Calculated properties

Formula & Symmetry & Functional & Result \\
\hline
Cu$_3$ZnTe$_4$ & P$\bar{4}$3m & DFT (r2SCAN) & electronic density of states N(E$_F$) with SO coupling 0.53 per eV per atom \\
BaNb2O6 & P-31m & DFT (r2SCAN) & Pugh's ratio B/G 2.64; longitudinal sound velocity v$_L$ 5.33 km/s; S-wave velocity V$_S$ 2.68 km/s; v$_m$ 3.00 km/s; T$_D$ 358 K; minimum lattice thermal conductivity 0.95 W/(m K) \\
Ba(BF$_4$)F & Amm2 & DFT (r2SCAN) & formation enthalpy -3.63 eV/atom \\
V$_5$RuGa$_2$ & P$\bar{4}$m2 & DFT (r2SCAN) & ε$_1$ at 633 nm -0.48; dielectric loss factor ε″ at 633 nm wavelength 31 \\
SrMg$_3$(P$_2$O$_7$)$_2$ & P2$_1$/c & DFT (r2SCAN) & formation enthalpy -2.85 eV/atom \\
Y$_2$PtAuAl$_4$ & Amm2 & DFT (r2SCAN) & C11 160 GPa; C12 99.3 GPa; C13 39.6 GPa; C22 209 GPa; C23 69.5 GPa; C33 185 GPa \\
Pb2CdNpO6 & P21/c & DFT (r2SCAN) & density-of-states mass of conduction electrons 5.6 m₀; effective conduction band density of states (300 K) 3.3e+20 cm^-3; CB1–CB2 separation within the CBM spin channel 0.03 eV; hole DOS effective mass 23 m₀; effective density of states in the valence band at room temperature 2.8e+21 cm^-3; energy offset ΔE to the next same-spin valence band 0.24 eV \\
Li$_6$V$_2$O$_7$ & P$\bar{1}$ & r2SCAN+U & hole effective mass along a direction 6° from [1$\bar{1}$0] 21 m₀; hole effective mass along a direction 6° from [110] 30 m₀ \\